First-principles data

Compound, Space group, System, Method, Remark, Result
ZrO₂ (zirconium dioxide), "P4₂/nmc, tetragonal", Si on the Zr site, r2SCAN, this charge state isn't settled, "distance from the Si atom to its nearest neighbour, O (charge -2) 1.63 Å; displacement of the Si atom from the lattice site (charge -2) 0.67 Å"
ordered Mg₀.₅Zn₀.₅O, "Pmc2₁, orthorhombic", "Si on the O site, an ordered alloy, on the 2a site with 2 Mg + 2 Zn neighbours at a mean 1.98 Å", HSE06, this charge state isn't settled, "distance from the Si atom to its nearest neighbour, O (charge +6) 1.63 Å; displacement of the Si atom from the lattice site (charge +6) 1.83 Å; distance from the Si atom to its nearest neighbour, O (charge +5) 1.64 Å; displacement of the Si atom from the lattice site (charge +5) 1.83 Å; distance from the Si atom to its nearest neighbour, O (charge +4) 1.68 Å; displacement of the Si atom from the lattice site (charge +4) 1.90 Å"